Si(110) with a single fluorine atom chemisorbed on each first-layer silicon atom, etch step (*Si)(*SiF)2SiF + H2O(g) → (*Si)(*SiF)SiF(OH) + *SiHF (H2O breaking the Si-Si chain bond), periodic slab with a lateral area of 1.25 nm² by transition-state theory on RPBE//r2SCAN+rVV10 (remark: r2SCAN+rVV10 missed its lab check on barriers) -> log base 10 of the number of barrier crossings per second per open site from the gas at 25 °C and 1 Torr -47.3, log base 10 of the number of barrier crossings per second per open site from the gas at 250 °C and 1 Torr -25.9, log base 10 of the number of barrier crossings per second per open site from the gas at 600 °C and 1 Torr -14.3